{"formula": "the reaction N2H4* → 2 NH2* on Ru(0001) precovered with 1.3 dmpd per nm²", "case": "1.59 nm² cell, dmpd: 2,4-dimethylpentadienyl", "xc": "harmonic transition-state theory on r2SCAN+rVV10//rev-vdW-DF2", "remark": "the same calculation in rev-vdW-DF2 missed its lab check on clean surfaces' barriers; any barrier to entering the layer is left out", "log10 of the reactive uptake coefficient at 300 °C, excluding site blocking by the layer": 0.0}